At the HSE06 level, La-substituted polar orthorhombic Hf0.5Zr0.5O2 with La on 12.5% of cation sites and 3.12% of the O sites vacant to compensate it (stress-free, one quasi-random Hf14Zr14La4O62 cell, single domain, axis 1 the long one and 3 along the polarization as counted from fluorite) (remark: not checked against measurements; the polar phase is strongly distorted; functionals disagree widely) shows a piezoelectric constant d33 of 0.7 pm/V and a piezoelectric constant d33,f of a clamped film (along c) of -1.58 pm/V.